the reaction BHOC(CF3)(CHC(CF3)(O))* → hfac* + BH* on Rh(100), hfac: hexafluoroacetylacetonate / harmonic transition-state theory on rev-vdW-DF2 (remark: this method missed its lab check on barriers; further bonds break past the saddle) / lg(k_fwd/s⁻¹) at 200 °C 5.8 / lg(k_fwd/s⁻¹) at 300 °C 7.1 / lg(k_fwd/s⁻¹) at 400 °C 7.9 / log10 of the site-normalized backward rate constant in s⁻¹ at unit coverages, 300 °C 4.0
surface reaction CHC(ads) + O(ads) → C2(ads) + OH(ads) on Ir(100) / harmonic transition-state theory on RPBE//rev-vdW-DF2 / log10 of the forward rate coefficient in s⁻¹ per surface site at 200 °C, for unit coverages of the reactants 0.6 / log10 of the forward rate coefficient in s⁻¹ per surface site at 300 °C, for unit coverages of the reactants 2.8 / log10 of the forward rate coefficient in s⁻¹ per surface site at 400 °C, for unit coverages of the reactants 4.3 / log10 of the site-normalized backward rate constant in s⁻¹ at unit coverages, 300 °C 9.3
reaction Ru(cymene)(tmm)* → Ru(CH2C(CH)CH2)(cymene)* + H* on Ru(0001) precovered with 7.5 O per nm², 1.59 nm² cell, cymene: p-cymene, tmm: trimethylenemethane / harmonic transition-state theory on optB88-vdW//rev-vdW-DF2 (remark: the same calculation in rev-vdW-DF2 missed its lab check on clean surfaces' barriers; may be too fast, as any rise to the separated fragments isn't counted) / lg(k_fwd/s⁻¹) at 200 °C 7.8 / lg(k_fwd/s⁻¹) at 300 °C 8.7 / lg(k_fwd/s⁻¹) at 400 °C 9.4